Computed values

Formula, System, Theory, Remark, Result
unpassivated silicon (100) in the p(2×2) tilted-dimer structure, "Pt atom (in C2H6Pt; bonded to 2 C, and to 2 Si of the surface) of reacted Pt(MeCp)Me3 (split into C8H13Pt (on Si) and CH3 (on Si)), coverage = 0.85/nm2", r2SCAN ΔSCF on r2SCAN+rVV10 geometries, "its lab check passed, but had no case like this; its calibration, in a metal, may not carry over; other products may be lower; less sure for a transition metal in a compound", binding energy Eb of the platinum 4f7/2 level with respect to the vacuum level of the surface without adsorbates (calibrated to one measured line) 77.82 eV
pristine Pt(111), "surface Pt atom (bonded to 9 Pt, and to Ru of the adsorbate; level with the adsorbate-free surface's top heavy atom; one of 2 alike) beside the adsorbed product of the step RuCp2 → Ru(C5H5)* + C5H5*, coverage = 0.94/nm2", PBEsol ΔSCF on r2SCAN+rVV10 geometries, "its lab check passed, but had no case like this; the program warned about the relaxation's electronic state; the product may have lower forms", BE(Pt 4f7/2) relative to the Fermi edge with single-line experimental calibration 71.29 eV; Pt 4f7/2 chemical shift referenced to the substrate's own Pt 4f7/2 line 0.23 eV
pristine (001) facet of C54-type TiSi2, "Pt atom (in C3H9Pt; bonded to 3 C, and to 2 Si and Ti of the surface) of reacted Pt(MeCp)Me3 (split into C3H9Pt (on Si and Ti) and C6H7 (on Ti)), coverage = 0.64/nm2", PBEsol ΔSCF on r2SCAN+rVV10 geometries, "its lab check passed, but had no case like this; the thin slab distorts; the surface is metastable, as it has a lower form; its calibration, in a metal, may not carry over; other products may be lower; less sure for a transition metal in a compound", BE(Pt 4f7/2) relative to the Fermi edge with single-line experimental calibration 72.77 eV
gaseous bis(acetylacetonato)platinum (Pt(acac)2), "Pt atom (bonded to 4 O), molecule in isolation", RPBE ΔSCF on r2SCAN+rVV10 geometries, "its lab check passed, but lacked some of these elements; its calibration, in a metal, may not carry over; less sure for a transition metal in a compound", "Pt 4f7/2 core ionization energy (vacuum-level reference, calibrated using one measured peak) 78.00 eV"
pristine Co(0001), "Pt atom (in C7H10Pt; bonded to 3 C, and to 3 Co of the surface) of reacted Pt(MeCp)Me3 (split into C7H10Pt (on Co) and 2 × CH3 (on Co)), coverage = 1.19/nm2", PBEsol ΔSCF on r2SCAN+rVV10 geometries, "its lab check passed, but had no case like this; its calibration, in a metal, may not carry over; other products may be lower; less sure for a transition metal in a compound", BE(Pt 4f7/2) relative to the Fermi edge with single-line experimental calibration 71.29 eV
pristine Ir(111), "Pt atom (in C9H15Pt; bonded to 8 C) of the adsorbed product of the step Pt(MeCp)Me3 → C9H15Pt* + H* (Pt(MeCp)Me3 dissociates at a C-H bond of the ring's methyl), coverage = 0.98/nm2", r2SCAN ΔSCF on r2SCAN+rVV10 geometries, "its lab check passed, but had no case like this; its calibration, in a metal, may not carry over; the product may have lower forms; a charge-transfer final state, so the main line may lie higher; less sure for a transition metal in a compound", BE(Pt 4f7/2) relative to the Fermi edge with single-line experimental calibration 73.36 eV
"Ru(0001), with a quarter layer of O in hcp hollows (2×2)", "Pt atom (in C9H15Pt; bonded to 8 C) of the adsorbed product of the step Pt(MeCp)Me3 → C9H15Pt* + H* (Pt(MeCp)Me3 dissociates at a C-H bond of the ring's methyl), coverage 0.99 per nm²", RPBE ΔSCF on r2SCAN+rVV10 geometries, "its lab check passed, but had no case like this; its calibration, in a metal, may not carry over; the product may have lower forms; less sure for a transition metal in a compound", BE(Pt 4f7/2) relative to the Fermi edge with single-line experimental calibration 73.21 eV
"gaseous (1,5-cyclooctadiene)dimethylplatinum (PtMe2(cod))", "Pt atom (bonded to 6 C), molecule in isolation", RPBE ΔSCF on r2SCAN+rVV10 geometries, "its lab check passed, but lacked some of these elements; its calibration, in a metal, may not carry over; less sure for a transition metal in a compound", "Pt 4f7/2 core ionization energy (vacuum-level reference, calibrated using one measured peak) 77.99 eV"